Calculated properties

## SrO$_{2}$ [I4/mmm], pressure: 3 GPa
DD-RSH-CAM results
calculated band gap E$_{g}$: 6.6 eV

## TlPbIBr$_{2}$ [Cmc2$_{1}$]
PBE0 results
calculated band gap E$_{g}$: 3.9 eV

## Sb$_{2}$TeSe$_{2}$ [C2/m]
HSEsol results
calculated band gap E$_{g}$: 0.3 eV

## MnFe2MgN [P4/mmm], -1% biaxial strain in the (001) plane
sX-LDA results
calculated band gap E$_{g}$: 0.0 eV

## khatyrkite (Al$_{2}$Cu), biaxially strained by +2.4% in the (100) plane, cell otherwise fixed
GGA-PBEsol results
calculated band gap E$_{g}$: 0.0 eV
observed: unstrained Al2Cu (Al2Cu type, I4/mcm): band gap = 0 eV (a metal, no gap)

## K$_{2}$H$_{4}$CoS$_{2}$O$_{10}$ [P$\bar{1}$]
HSE12s results
calculated band gap E$_{g}$: 6.6 eV

## Sc5HfAu4 [P4/mmm]
vdW-DF-cx results
calculated band gap E$_{g}$: 0.0 eV

## Cd$_{2}$SnO$_{4}$ [Fddd]
DFT-LDA results
calculated band gap E$_{g}$: 0.4 eV

## Sr$_{2}$TaO$_{4}$ [I4/mmm]
HSE results
calculated band gap E$_{g}$: 0.0 eV

## Sn$_{3}$SiS$_{4}$Se$_{4}$ [P2/m], biaxially strained by +1.5% in the (100) plane, cell otherwise fixed
PBE0 results
calculated band gap E$_{g}$: 2.1 eV

## Ni$_{3}$AgSn$_{2}$Sb [Cm], -3% biaxial strain parallel to (100)
r²SCAN results
calculated band gap E$_{g}$: 0.0 eV

## hexagonal SrNiO3 [P63/mmc]
DFT-LDA results
calculated band gap E$_{g}$: 1.0 eV

## RbCaSbBr$_{6}$ [P312]
GGA-PBEsol results
calculated band gap E$_{g}$: 3.0 eV

## Sb$_{2}$Te$_{3}$ [R$\bar{3}$c]
HSE results
calculated band gap E$_{g}$: 0.0 eV
observed: Sb2Te3 (rhombohedral, R-3m): band gap = 0.3 eV

## Ga$_{2}$Al$_{2}$PAs$_{3}$ [P3m1], -1% uniaxial deformation along [0001]
HSE results
calculated band gap E$_{g}$: 1.8 eV

## CuGeF6 [P3]
GGA-PBEsol results
calculated band gap E$_{g}$: 0.0 eV